Compound  Space group  Case  Method  Remark  Result  experiment
CuAl2-type Fe2B  -  external pressure of 8 GPa  optB88-vdW  -  net magnetic moment μ 1.18 μB per atom  Fe2B (Al2Cu type, I4/mcm) at ambient pressure: saturation moment per atom = 1.28 μB (bulk magnetic measurements)
cubic Sc3PtO  Pm-3m  -  MACE-MPA-0 (machine-learned potential)  -  average volume per atom 16.5 Å³/atom  -
tetragonal Mg4IrCu  I422  -  HSE06  -  enthalpy of formation -0.32 eV per atom  -
KBSiS4  I-4  -  r2SCAN  -  average volume per atom 22.3 Å³/atom  -
monoclinic Ca6Se3O2  C2/m  biaxial ε_∥ = +0.5%, (001) plane  PBEsol  -  lowest zone-center optical phonon frequency (negative if imaginary) 63.38 cm^-1  -
orthorhombic Ba2In2O5  -  under uniaxial strain of +2.4% in the [100] direction  r2SCAN  -  energy relative to the unstrained structure 2.685 meV atom⁻¹; uniaxial stress (tension positive) 2.119 GPa  -
tetragonal Ag2HgSiS4  I-42m  -  r2SCAN+D3(BJ)-ATM+SOC  -  calculated band gap 0.88 eV  -
rhombohedral LiRhSSe  R3m  -  PBEsol  without LO-TO splitting  top zone-centre optical mode 301 cm^-1  -